Calculated properties

Compound	Space group	System	Theory	Remark	Result
Si(111) with every top Si atom bearing a single H	-	etch step (*Si)SiCl3 + H(g) → *Si• + SiHCl3(g) (H• breaking the last Si-Si back bond), in-plane supercell area: 1.15 nm2	RPBE//r2SCAN+rVV10	not checked against measurements	net reaction energy including product desorption, relative to the separated reactants -1.58 eV; E(adsorbed products) − E(separated reactants) -1.40 eV; E_des of the gaseous product -0.18 eV
InGaZnO4 in the amorphous phase	-	O atom (bonded to 2 In and 2 Ga; to 1 In and 2 Ga without the defect; 3.85 Å from the defect) at an O vacancy (charge 0; the missing O was bonded to 2 Ga and 1 Zn; nearest metals Ga at 1.1 Å, Zn at 2.1 Å, Ga at 2.8 Å, Ga at 3.0 Å and Ga at 3.2 Å)	r2SCAN	not checked against measurements; a learned potential made the glass; with the core hole its sign may differ	O 1s XPS binding energy shift (initial-state approximation) referenced to the mean of all O sites in the defect-free film 0.38 eV; O 1s binding energy shift in the initial-state approximation, relative to the same atom without the defect 0.32 eV
As substituting for one Nb atom at a depth of 0.7 Å in Si-terminated NbSi2(10-12)	-	As shifts off the site during geometry optimization	rev-vdW-DF2	this method missed its lab check on pure metals; reference state: metastable, as a structure with a displaced host atom lies lower	segregation energy E_seg with respect to the same type of site at a depth of 4.1 Å (negative if this site is favoured) -2.57 eV
cation–anion codoped Pca2₁ HfO2 (Ta on 3.12% of cation sites, N on 1.56% of anion sites)	-	mechanically free, single Hf31TaO63N SQS, monodomain, long axis as 1, polarization as 3, sign of P taken from the fluorite reference	r2SCAN+rVV10	not checked against measurements	d33 -1.9 pm/V; d31 -2.8 pm/V; d32 -1.9 pm/V; d15 -2.7 pm/V; d24 6.7 pm/V; effective piezoelectric coefficient d33,f of a clamped film along c -3.30 pm/V
HfCl4 adsorbed at the bare (100) facet of TaC	-	molecular adsorption, coverage 0.78 nm⁻²	r2SCAN+rVV10	-	net charge of the adsorbed species by Bader partitioning -0.61 e; work function change upon adsorption 0.34 eV
an isolated pair of neutral Ga and Bi atoms	-	lowest electronic state found, relative to the separate atoms	scalar-relativistic MP2	not checked against measurements	interatomic potential at 0.8 Å 570.9 eV; interatomic potential at 0.9 Å 349.1 eV; interatomic potential at 1 Å 214.6 eV
bare a-HfO2 slab	-	etch step CH3Cl(g) → CH3 (on 1 O) + Cl (on 1 Hf) (CH3Cl breaking its C-Cl bond), in-plane supercell area: 1.19 nm2	r2SCAN+rVV10	not checked against measurements; one patch of a glass that a learned potential made	intrinsic barrier from the adsorbed state 1.30 eV; transition state energy with respect to the separated reactants 0.22 eV; activation energy of the reverse reaction 2.04 eV
gas-phase ion-pair formation e⁻ + Nb(NtBu)Br → NbBr⁻ + NtBu⁺ (rearranged) + e⁻	-	-	ωB97M-V//ωB97X-D3(BJ)	not checked against measurements; a ground state's spin is unsure	Eth (thermochemical, 0 K) 10.19 eV
amorphous Si3N4 film surface with NH2 and NH site densities of 4.3 and 4.3 nm⁻², respectively	-	reaction Mo(CO)6 → MoC6O6(NH2)* (in which the surface's Si-N bond parts, with what it took from the surface in brackets) at a full inhibitor layer of methanesulfonic acid (bound by MeSO3H + NH2* → CH3SO3* + NH3; 3.4 per nm²), 10 Pa gas pressure, 1.16 nm² cell	transition-state theory on ωB97M-V//r2SCAN+rVV10	not checked against measurements; an unconfirmed saddle; its edge-sharing tetrahedra may be unusually reactive; one patch of a glass that a learned potential made; the product can fall back, so it assumes a further step that takes 1 s; the slab has a lower form; with estimated vibrations	log10(r_net / s⁻¹) per site at 150 °C, competing reactions neglected -23.0; log10(r_net / s⁻¹) per site at 250 °C, competing reactions neglected -18.7; log10(r_net / s⁻¹) per site at 350 °C, competing reactions neglected -16.3
Si-Si bond-breaking attack of HF2⁻(aq) on the Si(SiH3)F2-SiH3 cluster model of silicon	-	extra explicit waters: 3, etchant: 1 M, mechanism: associative	r2SCAN-D4/SMD//B3LYP-D4	this method missed its lab check; in ωB97M-V/SMD it lies below a neighboring minimum, so is no barrier from that side; the vibrations don't confirm a saddle	relative Gibbs energy of TS1 (Si-F formation, 25 °C, separated reactants taken as zero) 17.0 kJ/mol
amorphous InGaZnO_x (In/Ga/Zn molar ratio 2/1/2)	-	mean spectrum of 8 random O atoms, pristine structure from quench run 3, 1 eV line broadening, absolute energy scale set by the measured peak of ZnO	LAK with a full core hole on r2SCAN geometries	such values missed their lab check; a learned potential made the glass	leading-edge position of the O K-edge XAS at σ_abs = 0.25 Mb 531.90 eV; O K-edge XAS centroid (528–548 eV) 538.52 eV; X-ray energy at which the O K-edge absorption has its only peak 534.8 eV
loss of C2H5* from Zn(C2H5)* to leave Zn* on the Mo(110) facet	-	-	harmonic transition-state theory on RPBE//rev-vdW-DF2	-	log10(kf/s⁻¹) at 200 °C 5.2; log10(kf/s⁻¹) at 300 °C 6.4; log10(kf/s⁻¹) at 400 °C 7.1; log₁₀(k_−1/s⁻¹), reverse step, per site with θ = 1 for each reacting adsorbate, T = 300 °C 5.6
gas-phase ligand exchange RuCp2 + AlH3 → RuHCp + AlH2Cp	-	-	r2SCAN-D4//ωB97X-D3(BJ)	not checked against measurements; one step's saddle wasn't found in DFT	relative enthalpy ΔH of the singlet TS in step 1 of 2 at 298 K (separated reactants as zero) 57.0 kJ/mol
amorphous In-Ga-Zn oxide (In:Ga:Zn = 1:1:4)	-	Ga atom (bonded to 4 O; to 5 O without the defect; 1.98 Å from the defect) at an O vacancy (charge +2; the missing O was bonded to 1 In, 1 Ga and 2 Zn; nearest metals Ga at 2.0 Å, Zn at 2.1 Å, Zn at 2.6 Å, In at 2.7 Å and Zn at 3.2 Å)	LAK on r2SCAN geometries	such values missed their lab check; a learned potential made the glass; includes a lasting rearrangement of the glass	C_Q (e²qQ/h) of ⁷¹Ga 18.8 MHz
clean (111) surface of copper	-	reaction pyrrole → NC4H4* + H* (by N-H scission), 0.88 nm² periodic slab model	optB88-vdW//r2SCAN+rVV10	not checked against measurements	reaction energy from the separated reactants to the adsorbed products, with the surface annealed -0.29 eV
CoSi2	Fm-3m	(331)-oriented surface, outer planes as cut: Si/Co/Si/Si at depths of 0.0/0.3/0.6/1.2 Å	r2SCAN+rVV10//rev-vdW-DF2	not checked against measurements	surface formation energy 2.11 J m-2
Fd-3m germanium host with aluminum impurities at 3.12% occupancy of the Ge site (1.4×10²¹ cm⁻³)	-	neutral dopants in a periodic supercell, undoped r2SCAN lattice parameters, without SOC, CBM taken at L	TASK on r2SCAN geometries	not checked against measurements	ratio of free-hole concentration to dopant concentration 1
the reaction CHNH* → HCN* + H* on Ru(10-15)	-	-	harmonic transition-state theory on rev-vdW-DF2	this method missed its lab check on barriers	log10(kf/s⁻¹) at 200 °C 3.5; log10(kf/s⁻¹) at 300 °C 5.3; log10(kf/s⁻¹) at 400 °C 6.5; log₁₀(k_−1/s⁻¹), reverse step, per site with θ = 1 for each reacting adsorbate, T = 300 °C 0.8
the gas-phase dissociative electron attachment e⁻ + GeMe(vinyl) → GeMe⁻ + C2H3	-	-	CCSD(T)//ωB97X-D3(BJ)	not checked against measurements	Eth (thermochemical, 0 K) 2.38 eV
Σ35 (513)[11-2] symmetric tilt grain boundary in CsCl-type IrAl	-	-	r2SCAN	-	largest interstitial void radius, measured to the nearest nucleus 2.19 Å
gaseous Sb4⁺	-	doublet, cation of: tetraantimony	ωB97X-D3(BJ)	-	charge on each antimony atom by Hirshfeld partitioning 0.25 e; Hirshfeld spin population on each Sb atom 0.25
the fcc Cu(111) / 1 atomic plane of hcp Ru(0001) / fcc Cu(111) junction	-	listed from the bottom up, matched at 13:12:13 surface cells, strained by up to 1.8%, each crystal's close-packed rows turned from the last one's by 16° then 16°, the two leads aligned	r2SCAN + Landauer transport	this method missed its lab check on sharp joins of pure metals; an idealized interface; a layer is distorted or partly rebuilt; it has moments that may be an artifact; a lower structure may exist	specific resistance of the spin-up channel 0.771 fΩ m²; RA_↓ 0.982 fΩ m²
free pair of neutral selenium and tin atoms	-	lowest state found, V(r)/(Z_1Z_2e²/4πε_0r)	scalar-relativistic r2SCAN	not checked against measurements	ratio of the interatomic potential to the unscreened nuclear Coulomb repulsion at 0.3 Å 0.125; ratio of the interatomic potential to the unscreened nuclear Coulomb repulsion at 0.35 Å 0.0985; ratio of the interatomic potential to the unscreened nuclear Coulomb repulsion at 0.4 Å 0.0797; ratio of the interatomic potential to the unscreened nuclear Coulomb repulsion at 0.45 Å 0.0631; ratio of the interatomic potential to the unscreened nuclear Coulomb repulsion at 0.5 Å 0.0504; ratio of the interatomic potential to the unscreened nuclear Coulomb repulsion at 0.6 Å 0.0340
the 180° domain wall on (11-20) in wurtzite Al0.417Ga0.583N	-	the armchair inversion boundary, one random arrangement of 240 sites	r2SCAN on r2SCAN+rVV10 geometries	not checked against measurements	σDW 344 mJ/m²; mean energy barrier for one-step propagation of a planar domain wall 333 mJ/m²